First-principles data

r²SCAN predicts that TlBi2O6 in P-31m, No. 162 has a shear modulus of 39 GPa and a Young's modulus of 105 GPa. the study of a defect (r²SCAN, against HSE06's band edges) predicts that a Ga atom occupying a Si lattice site (GaSi) in ordered Cd0.5Zn0.5SiP2 in I-4, No. 82 has a defect's formation energy in mid-gap, under the growth that favours it of 0.37 eV and a defect's formation energy in mid-gap on its cheapest site, under the growth that favours it of 0.22 eV.